DFT results

a Ge dangling bond (backed by three Ge) near the interface of GeO2 on Ge(001) (model 2), 2.3 Å into the Ge from interface 1 / DFT (r2SCAN) (remark: one site in one model; shallow levels aren't counted) / stable charge state throughout the Ge band gap -1 e